crystal; symmetry; system; experiment; method; remark; result
Br4CdHg; C2/m; isolated sheet, 1 layer; -; PBEsol+D3; -; ionization potential 7.02 eV
In (indium); R-3m; (10-11)-oriented surface, 8.6 Å film; In (I4/mmm): mean surface energy = 0.674 J/m² (high temperature, near melting point); GGA-PBE; -; surface formation energy 0.28 J m-2
NiO8Cl2; R-3; sheet, 2 layers; -; rev-vdW-DF2; -; largest local spin magnetic moment μ_spin 1.584 Bohr magnetons
GePbS3; -; isolated sheet; -; HSE; -; electron affinity 3.26 eV
AlFe2Si (110) surface; Fm-3m; 3.9 Å film; -; GGA-PBE; doubtful; D(E) averaged from about 0.2 eV below to about 0.2 eV above EF 2.174 states/eV per atom
HfN2OSi; Cc; -; -; MACE-MPA-0 (machine-learned potential); -; volume per atom 15.2 Å³ per atom
GeMoSi; I4mm; -; -; GGA-PBEsol; -; volume per atom 14.0 Å³ per atom
ZrN (zirconium nitride); Immm; under +3% of biaxial strain in the (110) plane; -; GGA-PBEsol; -; D(E) averaged from about 0.4 eV below to about 0.4 eV above EF 0.330 states/eV per atom